DFT results

Formula; Space group; Method; Shear modulus [GPa]; Young's modulus E [GPa]; Poisson ratio (ν); Calculated density [g/cm3]; Incompressibility K [GPa]; AU; lab value
rhombohedral AgScSe2; #160; r2SCAN; 18.4; 50.2; 0.37; 5.42; 61.7; 2.2; AgScSe2 (orthorhombic, AgErSe2 type, P212121): density = 5.33 g/cm³ (X-ray density)
tetragonal CaTi4Rh5; #123; r2SCAN; 47.2; 128; 0.35; 7.81; 144; 0.21; -